Computed values

## amorphous In-Ga-Zn oxide (In:Ga:Zn = 3:2:1), O atom (bonded to 1 In, 1 Ga and 1 Zn; 3.78 Å from the defect) at an O vacancy (charge 0; the missing O was bonded to 1 In, 1 Ga and 1 Zn; nearest metals Zn at 2.1 Å, In at 2.3 Å, Ga at 2.5 Å, Ga at 2.6 Å and Zn at 3.2 Å)
LAK on r2SCAN geometries results
remark: such values missed their lab check; a learned potential made the glass
oxygen-17 quadrupolar coupling C_Q: 4.74 MHz

## amorphous In-Ga-Zn oxide (In:Ga:Zn = 2:1:3), O atom (bonded to 1 In and 3 Zn; 2.68 Å from the defect) at an O vacancy with one H 2.2 Å away (charge -1; as H on metal; the missing O was bonded to 1 Ga and 2 Zn; the metals nearest to the vacant site are In at 1.6 Å, In at 1.8 Å, Ga at 2.5 Å, Zn at 2.6 Å and Zn at 3.2 Å)
HSE06 on r2SCAN geometries results
remark: such values missed their lab check; a learned potential made the glass; the structure isn't a minimum in HSE06; metals trap two of the electrons, and in HSE06 such forms are almost never as stable as charge +1; includes a lasting rearrangement of the glass; the sign means little, as η is near 1
oxygen-17 quadrupolar coupling C_Q: 2.06 MHz

## amorphous In-Ga oxide (In:Ga = 1:2), O atom (bonded to 2 In and 2 Ga; 3.74 Å from the defect) at an O vacancy (charge +2; the missing O was bonded to 3 In and 1 Ga; nearest metals In at 2.3 Å, In at 2.3 Å, Ga at 2.5 Å, In at 2.9 Å and Ga at 3.6 Å)
LAK on r2SCAN geometries results
remark: such values missed their lab check; a learned potential made the glass; includes a lasting rearrangement of the glass
oxygen-17 quadrupolar coupling C_Q: 3.31 MHz

## amorphous In-Ga oxide (In:Ga = 1:5), O atom (bonded to 3 Ga; 3.13 Å from the defect) at interstitial H (charge -1; as H on metal; nearest metals Ga at 1.6 Å, Ga at 1.9 Å, Ga at 2.6 Å, Ga at 2.9 Å and Ga at 3.0 Å)
HSE06 on r2SCAN geometries results
remark: such values missed their lab check; a learned potential made the glass; usually not the lowest form at this charge
oxygen-17 quadrupolar coupling C_Q: 6.53 MHz

## amorphous indium gallium zinc oxide with an atomic ratio of In:Ga:Zn = 1:2:1, O atom (bonded to 3 Ga; 2.88 Å from the defect) at an O vacancy holding one H (charge -1; as H on metal; the missing O was bonded to 1 In and 2 Ga; nearest metals Ga at 1.7 Å, Ga at 2.1 Å, Ga at 2.5 Å, In at 3.2 Å and In at 3.4 Å)
LAK on r2SCAN geometries results
remark: such values missed their lab check; a learned potential made the glass; metals trap two of the electrons, and in HSE06 such forms are almost never as stable as charge +1; includes a lasting rearrangement of the glass
oxygen-17 quadrupolar coupling C_Q: 5.10 MHz

## a-In-Ga-O (cation ratio In:Ga = 2:1), O atom (bonded to 1 In and 2 Ga; 3.11 Å from the defect) at interstitial H (charge -1; as H on metal; nearest metals Ga at 1.6 Å, In at 2.3 Å, In at 2.9 Å, In at 3.5 Å and In at 3.6 Å)
LAK on r2SCAN geometries results
remark: such values missed their lab check; a learned potential made the glass; usually not the lowest form at this charge; includes a lasting rearrangement of the glass
oxygen-17 quadrupolar coupling C_Q: 4.03 MHz

## amorphous Ga-Zn oxide (Ga:Zn = 2:1), O atom (bonded to 3 Ga at 1.80 to 2.04 Å), defect-free, quenched sample 6
DFT-r2SCAN results
remark: such values missed their lab check; a learned potential made the glass
oxygen-17 quadrupolar coupling C_Q: 5.88 MHz
EFG asymmetry parameter η: 0.38

## amorphous indium gallium zinc oxide with an atomic ratio of In:Ga:Zn = 3:1:1, O atom (bonded to 3 In and 1 Ga; to 2 In and 1 Ga without the defect; 1.89 Å from the defect) at an O vacancy holding one H (charge -1; as H on metal; the missing O was bonded to 2 In and 1 Ga; nearest metals In at 2.0 Å, Ga at 2.2 Å, In at 2.3 Å, In at 3.4 Å and Ga at 3.6 Å)
LAK on r2SCAN geometries results
remark: such values missed their lab check; a learned potential made the glass; metals trap two of the electrons, and in HSE06 such forms are almost never as stable as charge +1
oxygen-17 quadrupolar coupling C_Q: -3.01 MHz